DFT results

We ran r2SCAN meta-GGA on Mg4RuGa5 (space group I4mm) and found that its enthalpy of formation is -0.17 eV/atom.

When Ti2AgIn4 (space group I4/mmm) is calculated with r2SCAN meta-GGA (remark: elastically unstable), the single-crystal elastic constant C11 is 72.4 GPa, the single-crystal elastic constant C12 is 88.3 GPa, the single-crystal elastic constant C13 is 61.1 GPa, the single-crystal elastic constant C33 is 146 GPa, the single-crystal elastic constant C44 is 52.8 GPa and the single-crystal elastic constant C66 is 63.8 GPa.

We ran r²SCAN shifted to the HSE06 gap on PmTbS3 (space group Pnma) and found that its RI at 589 nm (along a) is 2.84, its index of refraction along b at a wavelength of 589 nm is 2.87 and its index of refraction for c-polarized light (589 nm) is 2.87.

We ran r2SCAN meta-GGA on TiTa4W (space group C2/m) and found that its plasma frequency is 5.22 eV, its square root of the mean-square Fermi velocity is 4.00 ×10⁵ m/s, its ρ_0λ product is 7.82 ×10⁻¹⁶ Ω m², its lowest free-carrier plasma energy is 4.96 eV, its ω_p,max is 5.60 eV and its electrical resistivity times electron mean free path (ρ·λ) for transport along the best axis is 7.03 ×10⁻¹⁶ Ω m².